Compound & Case & Functional & Remark & Energy relative to 0.5 perovskite CaTiO3 + 0.5 perovskite LaScO3 [meV per formula unit] \\
\hline
perovskite-phase CaTiO3 with La occupying 4 of the Ca sites and Sc occupying 4 of the Ti sites in 8 formula units & single quasi-random supercell, zero stress & HSE06 on r2SCAN+rVV10 geometries & not checked against measurements; the perovskite cell's tilts and polarity may come from its cation order & 67.1 \\